We ran r²SCAN on orthorhombic ReNi2 (#71) and found that its mean atomic volume is 11.8 Å³/atom.
When rhombohedral SrLaIr4 (#166) is calculated with r²SCAN, the surface energy γ of the lowest-energy face in its most stable termination is 0.98 J/m² and the work function Φ for the most stable facet and termination is 1.80 eV.
We ran HSE06 on orthorhombic Sm2TiO5 (remark: without LO-TO splitting) and found that its maximum zone-center phonon frequency (no LO-TO splitting) is 871 1/cm.
We ran r²SCAN on MgZnO2 (P3m1) and found that its E_form is -2.25 eV/atom.